Simulation summary

compound; symmetry; case; functional; remark; result
CoFe₄; #69; -; PBEsol; -; "lattice parameter a 2.784 Å; b-axis length 3.960 Å; lattice parameter c 19.79 Å; D_calc 8.596 g cm⁻³; ⟨dNN⟩ 2.415 Å; d_min(Fe–first shell) 2.411 Å"
Zn₃Mg₄O₇; #166; ordering with R3̄m symmetry, 14% of pairs unlike; PBE; -; computed minimum direct band gap 1.818 eV
AlB₅N₆; #187; -; r²SCAN+rVV10; -; computed E_gap 3.00 eV
calcite-type FeBO3; R-3c; -; r²SCAN; not the ground state; net magnetization 1.00 μB/atom
B4PAsSb2; Pm; -; PET-OMat-S (machine-learned potential); -; Debye temperature from elastic constants 573.0 K
SnTiS2Te2; Pm; -; LDA; -; V/N 24.8 Å³ per atom
SiGe; Cm; -0.8% biaxial strain in the (010) plane; Tersoff (force field); -; V/N 21.0 Å³ per atom
WCdSr₂O₆; #44; -; PBEsol; doubtful; conduction-band effective mass 2.17 m_0